Computed values

NiAl (CsCl prototype), Σ3 (112)[1-10] symmetric tilt grain boundary, Al on Ni site, most stable site, one antisite atom per 0.80 nm²
functional: r²SCAN
shortest Al-Ni bond length at the antisite atom: 2.36 Å
d_min(Al-Al) from the antisite atom: 2.56 Å
volume of the Voronoi cell centered on the antisite Al atom: 12.9 Å^3